K2PtC2 (space group P-3m1)
functional: GLLB-SC
remark: doubtful: the differences between the cells may be largely numerical noise or rounding
CBM effective mass: 0.36 m_0